Computed values

- LiTlO2 (I41/amd, no. 141): r2SCAN meta-GGA theoretical density 8.46 g/cm^3, energy relative to the most stable decomposition products 41 meV atom⁻¹, cohesive energy Ec 3.57 eV per atom